First-principles data

At the HSE06 + transition-state theory with a kT/h prefactor level, three-coordinated Si defect (2 × Si, 1 × O neighbors) near the interface of Si(001) with Al$_2$O$_3$ (0.6 Å into the Si from interface 1, the upper (001) face of Si against Al2O3, total charge +1, reaction: Si-H + H in a bond of the channel → bare Si + H2) (remark: one path at one site in one model; an end point may not be fully relaxed; more than one step, with one saddle converged; this method missed its lab check) shows a lg(k$_f$/s⁻¹), ZPE-corrected, at 125 °C of 2.5 and a lg(k$_f$/s⁻¹), ZPE-corrected, at 400 °C of 7.0.

At the rev-vdW-DF2//r2SCAN+rVV10 level, O$_3$ on chlorinated monoclinic HfO$_2$(-111) with 2.3 terminal and 6.9 bridging Cl per nm² (coverage 0.76 per nm², intact) (remark: not checked against measurements; at best metastable, as a reacted form is lower in r2SCAN+rVV10) shows an adsorption energy E$_{ads}$ (negative = exothermic) of -0.21 eV.

At the PBE0-D3(BJ)//ωB97X-D3(BJ) level, the vapor-phase conversion of TiI₄ and BH₃ into TiHI₃ and BH₂I by exchange of ligands (remark: not checked against measurements) shows an enthalpy of reaction at 298 K of 97.1 kJ/mol.

According to r²SCAN, BaMg$_4$Ge$_3$ (P4/mmm, no. 123) (r2SCAN structure) (remark: its Fermi surface is small, so slight doping could change this greatly) has an areal ballistic conductance for transport normal to the (001) plane of 0.0385 ×10¹⁵ S/m², an areal ballistic conductance for transport normal to the (100) plane of 0.0410 ×10¹⁵ S/m², an areal ballistic conductance for transport normal to the (110) plane of 0.0458 ×10¹⁵ S/m², an areal ballistic conductance for transport normal to the (101) plane of 0.0428 ×10¹⁵ S/m² and an areal ballistic conductance for transport normal to the (111) plane of 0.0454 ×10¹⁵ S/m².

According to scalar-relativistic r2SCAN, the Ni + Tc system (two neutral atoms in free space) (lowest electronic state found, spin-unrestricted) has a S² expectation value at an internuclear distance of 0.3 Å of 3.75, a S² expectation value at an internuclear distance of 0.35 Å of 3.75, a S² expectation value at an internuclear distance of 0.4 Å of 3.75, a S² expectation value at an internuclear distance of 0.45 Å of 3.76, a S² expectation value at an internuclear distance of 0.5 Å of 3.76 and a S² expectation value at an internuclear distance of 0.6 Å of 3.77.

According to PBE0-D3(BJ), the gas-phase reaction CuF2 → CuF + F has a Cu-F bond length to the leaving ligand in the reactant of 1.717 Å, a total WMBO to the leaving ligand of 0.44, a relaxed bond force constant k$_{relaxed}$ for the bond that dissociates of 429 N/m, an atoms-in-molecules (AIM) charge on the leaving ligand in the reactant of -0.69 e and an electronic dissociation energy to frozen fragments of 374 kJ/mol.

At the r²SCAN level, an In atom (bonded to 5 O; 2.72 Å from the defect) at interstitial H (charge -1; as H on metal; nearest metals Zn at 1.6 Å, Zn at 1.8 Å, In at 2.7 Å, In at 2.7 Å and Zn at 3.2 Å) in amorphous-phase InGaZnO$_4$ (remark: such values missed their lab check, which had only other elements; a learned potential made the glass; usually not the lowest form at this charge; includes a lasting rearrangement of the glass) shows a ¹¹⁵In NMR quadrupolar coupling parameter C_Q of -191 MHz and a quadrupolar asymmetry of 0.65.

At the harmonic transition-state theory on RPBE//rev-vdW-DF2 level, the decomposition of surface-bound SiH$_4$ to surface-bound SiH$_3$ and H on Mo(110) with 6.2 coadsorbed Br atoms per nm² (1.12 nm² cell) shows a log10(reaction probability per collision from the gas) at 300 °C, site blocking by the layer ignored of -0.8.